Calculations on melt-quenched amorphous Te₅₈Sb₃₅Ge₇ with r²SCAN+rVV10 (remark: a learned potential made the glass) yield a mean Born charge (Ge) of 2.19 e, a mean Born charge (Sb) of 3.48 e and a mean Born charge (Te) of -2.35 e.

Calculations on melt-quenched amorphous Bi₂O₃-ZrO₂ (molar ratio 33.3:66.7) with r²SCAN+rVV10 (remark: a learned potential made the glass; the cells have voids) yield a mean Born charge (Bi) of 4.08 e, a mean Born charge (O) of -2.66 e and a mean Born charge (Zr) of 5.18 e.

With r²SCAN+rVV10, we obtain for melt-quenched amorphous SiO₂-GeO₂-MgO (molar ratio 56:24:20) (remark: a learned potential made the glass) a mean Born charge (Ge) of 3.23 e, a mean Born charge (Mg) of 2.03 e, a mean Born charge (O) of -1.65 e and a mean Born charge (Si) of 3.21 e.

Calculations on amorphous Si79Ti16Mg5 oxide with r²SCAN+rVV10 (remark: a learned potential made the glass) yield a mean Born charge (Mg) of 2.07 e, a mean Born charge (O) of -1.71 e, a mean Born charge (Si) of 3.35 e and a mean Born charge (Ti) of 3.73 e.

With r²SCAN+rVV10, we obtain for amorphous Si67B33 oxide (remark: a learned potential made the glass) a mean Born charge (B) of 2.21 e, a mean Born charge (O) of -1.57 e and a mean Born charge (Si) of 3.25 e.

Calculations on melt-quenched amorphous Si₀.₁₉C₀.₄₂H₀.₃₉ (mass density 1.984 g cm⁻³) with r²SCAN+rVV10 (remark: a learned potential made the glass) yield a mean Born charge (C) of -0.97 e, a mean Born charge (H) of -0.03 e and a mean Born charge (Si) of 2.23 e.

Calculations on melt-quenched amorphous Al₀.₉₂Hf₀.₀₈O₀.₆₂N₀.₆₂ with r²SCAN+rVV10 (remark: a learned potential made the glass) yield a mean Born charge (Al) of 2.67 e, a mean Born charge (Hf) of 4.18 e, a mean Born charge (N) of -2.43 e and a mean Born charge (O) of -2.10 e.

With r²SCAN+rVV10, we obtain for amorphous Ge14Te46Se40 (remark: a learned potential made the glass) a mean Born charge (Ge) of 2.56 e, a mean Born charge (Se) of -1.29 e and a mean Born charge (Te) of 0.34 e.

Calculations on melt-quenched amorphous HfO₂-SiO₂-Al₂O₃ (molar ratio 58.2:36:5.8) with r²SCAN+rVV10 (remark: a learned potential made the glass) yield a mean Born charge (Al) of 2.91 e, a mean Born charge (Hf) of 4.71 e, a mean Born charge (O) of -2.10 e and a mean Born charge (Si) of 3.45 e.

With r²SCAN+rVV10, we obtain for melt-quenched amorphous ZnO-In₂O₃-SnO₂-SiO₂ (molar ratio 59.8:8.7:16.3:15.2) (remark: a learned potential made the glass) a mean Born charge (In) of 3.22 e, a mean Born charge (O) of -1.99 e, a mean Born charge (Si) of 3.20 e, a mean Born charge (Sn) of 3.91 e and a mean Born charge (Zn) of 2.13 e.

With r²SCAN+rVV10, we obtain for melt-quenched amorphous SiO₂-B₂O₃ (molar ratio 76.5:23.5) (remark: a learned potential made the glass) a mean Born charge (B) of 2.25 e, a mean Born charge (O) of -1.57 e and a mean Born charge (Si) of 3.21 e.

With r²SCAN+rVV10, we obtain for amorphous Al52B35P13 oxide (remark: a learned potential made the glass) a mean Born charge (Al) of 2.77 e, a mean Born charge (B) of 2.18 e, a mean Born charge (O) of -1.62 e and a mean Born charge (P) of 3.48 e.

Calculations on amorphous Al86Hf7Si7 oxide with r²SCAN+rVV10 (remark: a learned potential made the glass) yield a mean Born charge (Al) of 2.81 e, a mean Born charge (Hf) of 4.47 e, a mean Born charge (O) of -1.88 e and a mean Born charge (Si) of 3.26 e.

Calculations on melt-quenched amorphous SiO₂-B₂O₃ (molar ratio 87:13) with r²SCAN+rVV10 (remark: a learned potential made the glass) yield a mean Born charge (B) of 2.20 e, a mean Born charge (O) of -1.57 e and a mean Born charge (Si) of 3.21 e.

With r²SCAN+rVV10, we obtain for melt-quenched amorphous HfO₂-La₂O₃-TiO₂ (molar ratio 64.8:11.7:23.5) (remark: a learned potential made the glass) a mean Born charge (Hf) of 5.01 e, a mean Born charge (La) of 4.33 e, a mean Born charge (O) of -2.54 e and a mean Born charge (Ti) of 4.67 e.

Calculations on melt-quenched amorphous Al₀.₇Hf₀.₁₈Si₀.₁₂O₀.₆₆N₀.₆₆ with r²SCAN+rVV10 (remark: a learned potential made the glass) yield a mean Born charge (Al) of 2.78 e, a mean Born charge (Hf) of 4.42 e, a mean Born charge (N) of -2.56 e, a mean Born charge (O) of -2.16 e and a mean Born charge (Si) of 3.19 e.